Simulation summary

| formula | case | theory | remark | impurity segregation energy at its preferred segregation site, relative to its preferred site in bulk tungsten (negative if bound) [eV] |
|---|---|---|---|---|
| B impurity in the Σ19 (116)[1-10] symmetric tilt boundary of bcc tungsten | number of solute atoms per unit GB area = 1.62 nm⁻² | RPBE | the same calculation in r2SCAN missed its lab check | -3.70 |